Formula	Space group	System	Theory	Remark	Result
ordered In0.5Al0.5Se(100)	I4/mcm	12.2 Å film	HSE	doubtful	DOS near E_F (about ±0.2 eV) 0.102 states/eV per atom
AlTaSe2S2	P-1	-	r2SCAN+D3(BJ)	-	E_form -1.00 eV per atom